DFT results

low quartz (SiO2), C replacing O by PBE0 → transition level (2+/0) above E_v 2.35 eV, acceptor level (0/−) above E_v 5.51 eV, double acceptor level (−/2−) above E_v 6.07 eV
La2O2(SO4) (C2/c), Mg on La's site by r2SCAN with HSE06 band edges → double donor level (2+/+) above E_v 0.95 eV, double donor level (2+/+) below E_c 5.84 eV, transition level (+/−) above E_v 1.35 eV, transition level (+/−) below E_c 5.44 eV
B-Ta2O5, Sc replacing Ta by DD-RSH-CAM (remark: further charges may be stable) → FWHM at 300 K of the luminescence from electron capture by a centre of charge -1 0.83 eV
β-Zn2P2O7 (C2/m), O vacancy, site 8j at 0.22 0.15 0.22, in the growth that favours it most by r2SCAN with HSE06 band edges (remark: further charges may be stable) → defect formation energy at mid-gap 1.31 eV